According to r²SCAN, Mn4SnSb3 in P-6m2 has a density of states within about 0.4 eV of the Fermi level of 0.406 states/eV per atom, a spin polarisation near the Fermi level of 10.53 % and a largest spin moment on one atom of 3.944 μB.
At the GGA-PBEsol level, Ti substituting for Mn in ScMnPd6 in P4/mmm (1 in 4) shows a density of states within about 0.4 eV of the Fermi level of 0.766 states/eV per atom, a spin polarisation near the Fermi level of 6.35 %, a net spin moment of the cell of 12.36 μB and a largest spin moment on one atom of 3.854 μB.
According to WC, Cu₂AgZn₄ in #12 has a density of states within about 0.4 eV of the Fermi level of 0.238 states/eV per atom.
At the HSE level, phosphorus replacing carbon in HfRu₃C in #221 (on 1 of 8 sublattice sites) shows a density of states within about 0.4 eV of the Fermi level of 0.231 states/eV per atom.
At the HSE level, boron replacing carbon (next to 3 Hf, 1 Nb and 2 V) in VHf₂NbC₄ in #2 (on 1 of 16 sublattice sites) shows a density of states within about 0.4 eV of the Fermi level of 0.297 states/eV per atom.
According to MS2, Hf2TiVTa4Ge4 in Amm2 has a density of states within about 0.4 eV of the Fermi level of 0.507 states/eV per atom.
According to r²SCAN+D3(BJ)-ATM, C substituting for N in TiTaN in P3m1 (1 in 9) has a density of states within about 0.4 eV of the Fermi level of 0.277 states/eV per atom.
According to mBEEF, Y₂Ga₆As₃N₅ in #38 has a density of states within about 0.4 eV of the Fermi level of 0.046 states/eV per atom.
According to GGA-PBEsol, a neutral Si vacancy (site 3 of 6) in SnSi6C4Ge3 in Cm (42-atom cell) has a density of states within about 0.4 eV of the Fermi level of 0.174 states/eV per atom.
At the WC level, MoPt₆Pd in #123 shows a density of states within about 0.4 eV of the Fermi level of 0.988 states/eV per atom.
At the HSE level, a neutral missing platinum atom (site 2 of 5) in Pt₅Cu₄ in #1 (36-atom host supercell) shows a density of states within about 0.4 eV of the Fermi level of 0.511 states/eV per atom.
According to GGA-PBEsol, niobium replacing tantalum in TaReSi in #157 (on 1 of 9 sublattice sites) has a density of states within about 0.4 eV of the Fermi level of 0.552 states/eV per atom.
At the r²SCAN level, cobalt replacing iridium (site 2 of 3) in La₂Ir₅B₄ in #69 (on 1 of 15 sublattice sites) shows a density of states within about 0.4 eV of the Fermi level of 0.279 states/eV per atom.
At the DFT-LDA level, a neutral Y vacancy (next to 3 As and 3 Bi) in Y6As2SbBi3 in P-1 (36-atom cell) shows a density of states within about 0.4 eV of the Fermi level of 0.300 states/eV per atom.
According to HSE, In substituting for Ga in Y2ScGa2 in P4/mbm (1 in 12) has a density of states within about 0.4 eV of the Fermi level of 0.645 states/eV per atom.
According to HSE, Sn substituting for Ti (site 2 of 3) in Ti2S3 in R-3 (1 in 12) has a density of states within about 0.4 eV of the Fermi level of 0.363 states/eV per atom.